decomposition of surface-bound CH3OH to surface-bound CH2OH and H on Mo(110) with 5.3 coadsorbed Cl atoms per nm², periodic surface cell of 1.12 square nanometres / rev-vdW-DF2 (remark: this method missed its lab check on clean surfaces' barriers; the barrier may be too high, as the path starts above the reactants' lowest state) / activation barrier from the adsorbed reactant 0.96 eV / energy of the transition state less that on the clean surface, both relative to the gas 0.44 eV
AlN (aluminum nitride), Mo replacing Al, charge +2, spin 1/2, about Cs symmetry, nucleus: Al with 4 N at 1.87 to 1.96 Å, 3.2 Å from the atom with the most spin, mean of 2 alike / r2SCAN on HSE06 geometries / quadrupole coupling eQVzz/h of ²⁷Al 6.70 MHz / net spin on the atom (in its Voronoi cell) 0.009 electrons
gas-phase Rh(acac)(cod) + SiH2Cl2 oxidative addition yielding Rh(SiH2Cl)(acac)(cod)Cl, acac: acetylacetonate, cod: 1,5-cyclooctadiene / transition-state theory with Eckart tunneling on r2SCAN-D4//ωB97X-D3(BJ) (remark: the same calculation in ωB97M-V missed its lab check on rates; a lower saddle may exist; may be far slower at low pressure) / log10 of the rate constant in cm³ molecule⁻¹ s⁻¹ (100 °C, high-pressure limit) -25.2 / log10 of the rate constant in cm³ molecule⁻¹ s⁻¹ (200 °C, high-pressure limit) -23.2 / log10 of the rate constant in cm³ molecule⁻¹ s⁻¹ (300 °C, high-pressure limit) -21.9 / log10 of the rate constant in cm³ molecule⁻¹ s⁻¹ (400 °C, high-pressure limit) -21.0
HfC (Fm-3m), Ir on Hf's site, rich limits set by the pure elements or spontaneous vacancies, ignoring other compounds / RPBE on r2SCAN geometries (remark: not checked against measurements) / solution energy (Hf-rich, Ir from bulk Ir) 3.55 eV / solution energy (C-rich, Ir from bulk Ir) 2.43 eV